DFT results

With DFT (r2SCAN), we obtain for CaZr(SO4)3 [R3c] (remark: signs depend on the cell's orientation) an electrons' part of the Pockels coefficient (r13) of -0.44 pm/V, an electrons' part of the Pockels coefficient (r22) of -0.57 pm/V, an electrons' part of the Pockels coefficient (r33) of 0.48 pm/V and an electrons' part of the Pockels coefficient (r51) of -0.44 pm/V. With DFT (r2SCAN), we obtain for LaV3O9 [C2221] (remark: signs depend on the cell's orientation) an electrons' part of the Pockels coefficient (r41) of 0.71 pm/V, an electrons' part of the Pockels coefficient (r52) of 0.69 pm/V and an electrons' part of the Pockels coefficient (r63) of 0.62 pm/V. With DFT (r2SCAN), we obtain for CuAu-ordered CuAlS2 (remark: signs depend on the cell's orientation) an electrons' part of the Pockels coefficient (r13) of -0.89 pm/V and an electrons' part of the Pockels coefficient (r51) of -0.84 pm/V. Calculations on HfSeS [#156] with r²SCAN and r²SCAN+rVV10 (remark: signs depend on the cell's orientation) yield an electrons' part of the Pockels coefficient (r51) of -1.10 pm/V, an electrons' part of the Pockels coefficient (r22) of -2.01 pm/V, an electrons' part of the Pockels coefficient (r33) of 1.50 pm/V and an electrons' part of the Pockels coefficient (r13) of -0.56 pm/V.